Crystal & Space group & Case & Functional & Remark & Result \\
\hline
Ruddlesden-Popper SrLa2Al2O7 & - & point defect La_Sr & HSE06 & further charges may be stable & transition level above valence band (+1/0) 4.35 eV; transition level below conduction band (+1/0) 0.02 eV \\
α-cuprous aluminum tetrachloride & - & point defect V_Cl & DD-RSH-CAM & - & transition level above valence band (+1/0) 3.87 eV; transition level below conduction band (+1/0) 3.51 eV; transition level above valence band (0/-1) 4.16 eV; transition level below conduction band (0/-1) 3.21 eV \\
Sc2MgGa2 & P4/mbm, no. 127 & (201)-oriented surface, Ga-terminated, with Sc beneath & r2SCAN & - & work function 4.03 eV \\
Sr1.25Ca3.75Si3 & I4/mcm, no. 140 & statistically disordered mixed crystal & r2SCAN & - & mixing energy 12.4 meV/atom; interaction parameter 0.105 eV per shared site; density 2.53 g/cm³; volume above Vegard's law 0.1 % \\